DFT results

Formula  Symmetry  Method  Result  measured
LaPb₂NaCl₈  No. 10  r2SCAN+rVV10  ΔHf -1.96 eV per atom  -
Cs₃SiF₇  No. 127  r²SCAN  mh* (ab plane) 1.9 m₀  -
VTi₂Sr₃O₈  No. 164  r2SCAN+U  ⟨μ_spin(V)⟩ including induced moments 3 μB  -
calcium metavanadate  No. 31  r²SCAN  energy above the ground-state hull 72 meV per atom; cohesive energy 5.91 eV per atom; mass density 3.26 g/cm³  -
Sc3Ru2PtGa3  P-62m  r²SCAN  elastic shear modulus 36.9 GPa; Young's modulus 101 GPa; Poisson ratio 0.38; mass density 8.11 g/cm³; K 133 GPa; universal anisotropy 0.59  -
Ga₃Mn₄Hf₂C₃  No. 15  r²SCAN  N(EF) including spin-orbit coupling 0.36 per eV per atom  -
BiSr₆O₈  No. 225  r²SCAN  N(EF) including spin-orbit coupling 0.19 per eV per atom  -
Rb4PuO5  I4  r2SCAN+U  magnetization M 0.00 Bohr magnetons per atom  -
SnPb₃Sr₄Te₈  No. 166  r2SCAN+rVV10  average Bader charge of Sr 1.46 e; average Bader charge of Pb 0.83 e; average Bader charge of Sn 0.80 e; average Bader charge of Te -1.14 e  -
FeBaF₄  No. 36  r2SCAN+U  largest sphere-integrated spin magnetic moment 3.42 μB; energy of the most stable non-altermagnetic spin configuration with respect to the most stable altermagnetic one -12 meV per magnetic atom  ordered moment = 4.2 μB (for Fe)
Sn₂AuS  No. 166  r²SCAN  per-atom electron population of the occupied Au(5d) states 9.6; barycentre of the filled part of the Au 5d band referenced to the Fermi energy -5.10 eV; per-atom electron population of the occupied Sn(5s) states 1.8; barycentre of the filled part of the Sn 5s band referenced to the Fermi energy -6.76 eV; per-atom electron population of the occupied Sn(5p) states 2.1; barycentre of the filled part of the Sn 5p band referenced to the Fermi energy -4.05 eV  -
Zn₂PdTi₅  No. 139  r²SCAN  plasma energy 3.08 eV; √⟨v_F²⟩ 2.52 ×10⁵ m/s; product of electrical resistivity ρ and carrier mean free path λ 14.3 ×10⁻¹⁶ Ω m²; lowest free-carrier plasma energy 0.90 eV; ħω_p (max) 3.72 eV; resistivity × MFP along the best axis 9.88 ×10⁻¹⁶ Ω m²  -